Computed values

compound, symmetry, case, theory, remark, electron effective mass [electron masses], expt.
sodium hydride, Fm-3m, uniaxial strain ε = +2.4% along [001], DFT-LDA, -, 0.45, -
CdSnS2, R3m, uniaxial strain ε = +1.5% along [1-100], PBE+D3(BJ), -, 0.63, -
alpha-trisilicon tetranitride, -, (10-10)-plane biaxial strain: +2.4%, GFN1-xTB (tight binding), -, 0.97, "Si3N4 (amorphous): electron mass 0.5 m_e (film, approximate value)"
pyrochlore cadmium pyroantimonate, -, "[001] axis strained by +3%, remaining dimensions unchanged", GGA-PBEsol, doubtful: the differences between the cells may be largely numerical noise or rounding, 0.16, -
Ba2ZrTiO6, Fm-3m, uniaxial strain ε = +0.5% along [110], GGA-PBE, -, 0.61, -
Al4AsPSb2, Pm, -, PBE+D3, -, 0.33, -
In4GaAlP6, Cm, uniaxial strain ε = -3% along [100], GGA-PBEsol, -, 0.10, -
Cd2Hg2Cl3I5, Pmm2, "ε_biax = +3% in the (001) plane, all other strains zero", PBE+D3(BJ), -, 0.28, -
SnSi5C6, P31m, -, WC, -, 0.39, -
Ba3ZrTi2O9, P4/mmm, (001)-plane biaxial strain: -2.4%, WC, -, 0.58, -
Ba2PbHfO6, P4/mmm, -, GGA-PBEsol, doubtful, 0.27, -
SnSiGeO6, P1, -3% biaxial strain in the (001) plane, r²SCAN, -, 0.46, -